formula  symmetry  case  theory  remark  result
first transition state in the aqueous oxidation of the Si-Si bond of Si(OH)3-SiH2PH2 (a cluster model of phosphorus-doped silicon) by peracetic acid  -  3 further explicit waters, etchant at 1 mol/L, multistep oxidation; at this point: Si-O forms and H transfer  ωB97M-V/SMD//B3LYP-D4  -  Si-Si Wiberg bond order (bond to the leaving group) 0.86; intrinsic atomic orbital charge on the central Si 1.54 e; intrinsic atomic orbital charge on the leaving Si 0.27 e; Si-O Wiberg bond order (forming bond) 0.28
anatase TiO2 with 1 Be for Ti and 2 Sb for Ti in 16 formula units  -  lowest arrangement found, stress-free, space group P1, the ideal anatase cell's axes a ≤ b  LDA  the same calculation in r2SCAN+rVV10 missed its lab check; the cell is polar, so this may be a frozen ferroelectric's response  soft-mode frequency along a 255 cm-1; soft-mode frequency along b 263 cm-1; soft-mode frequency along c 331 cm-1; soft-mode share of the ionic permittivity along a 0.25; soft-mode share of the ionic permittivity along b 0.29; soft-mode share of the ionic permittivity along c 0.18
a-SiC:H with 42 at.% H (modeled as Si40C44H60)  -  reaction Si-C + HBr → Si-Br + H-C of one molecule with one Si-C bond, typical site, 1.88 Å Si–C bond between the attacked Si (bonded to 4 C) and the leaving C (bonded to 2 H and 2 Si, at 107°, 108° and 111° to the bond), encounter complex before reaction  r2SCAN+rVV10  the glass is a bond-switching model  distance from the attacked Si to the leaving C 1.88 Å; distance from the attacked Si to the molecule's Br 4.63 Å; distance from the molecule's Br to the transferred H 1.48 Å; distance from the leaving C to the transferred H 3.37 Å
bare W(110) surface  -  surface W atom (bonded to 10 W, and to F of the adsorbate; level with the adsorbate-free surface's top heavy atom; one of 2 alike) beside reacted CF2 (split into CF (on W) and F (on W)), θ = 0.88 nm⁻²  r2SCAN ΔSCF on r2SCAN+rVV10 geometries  its lab check passed, but had no case like this; other products may be lower  core-level W 4f7/2 binding energy (from the Fermi level, calibrated to one measured line) 31.37 eV; core-level W 4f7/2 binding-energy shift (relative to the substrate's own line) -0.02 eV; initial-state part of the W 4f7/2 shift (relative to the substrate's own line) 0.14 eV; final-state (screening) part of the W 4f7/2 shift (relative to the substrate's own line) -0.16 eV
beta-Si3N4  P63/m  Si on N's site next to Ti on Si's site, charge +3, spin 1, on the N site with 3 Si at a mean 1.74 Å, about Cs symmetry, nucleus: Si with 4 N at 1.72 to 1.78 Å, 3.99 Å from the atom with the most spin, mean of 2 alike  r2SCAN on HSE06 geometries  -  net spin on the atom (in its Voronoi cell) 0.004 electrons
In-Ga-O in the amorphous phase (In:Ga at. ratio 1:2)  -  O atom (bonded to 1 In and 3 Ga; 2.75 Å from the defect) at an O vacancy holding two H (charge +2; as one H on metal and a hydroxyl; the missing O was bonded to 1 In and 2 Ga; nearest metals Ga at 1.9 Å, In at 2.2 Å, Ga at 2.5 Å, Ga at 2.8 Å and Ga at 3.6 Å)  HSE06 on r2SCAN geometries  such values missed their lab check; a learned potential made the glass  quadrupole coupling C_Q of ¹⁷O 2.15 MHz
SiH3Cl* → SiH2Cl* + H* on I-precovered, Si-terminated NbSi2(10-12) (5.2 I/nm²)  -  surface cell area 1.53 nm²  optB88-vdW//rev-vdW-DF2  the same calculation in rev-vdW-DF2 missed its lab check on clean surfaces' barriers; the saddle has no imaginary mode on a rigid slab; the layer rearranges into a higher form than its reference, and a lower one may exist; getting through the layer probably has a higher barrier  activation barrier from the adsorbed reactant 0.30 eV; reverse activation barrier from the separately adsorbed products 0.72 eV; energy of the transition state relative to the gas-phase reactant -0.26 eV
an extra Ga atom in amorphous ZrO2  -  mean over cells' lowest sites  HSE06 on r2SCAN geometries  not checked against measurements; a learned potential made the glass; a charge between them is left out, as it didn't stay on the guest  transition level above valence band (+3/+1) 3.77 eV